DFT results

## Pr-Ti-Bi compound Pr<sub>3</sub>TiBi<sub>5</sub> (P6<sub>3</sub>/mcm, no. 193)
r²SCAN+rVV10 results
theoretical density: 9.68 g/cm³
energy above the lowest-energy combination of other phases: 9 meV/atom
total density of states (TDOS) at E<sub>F</sub>: 0.34 per eV per atom

## Fe-Be-Ga compound Fe<sub>2</sub>BeGa (I4/mmm, no. 139)
r²SCAN results
theoretical bandgap energy: 0.0 eV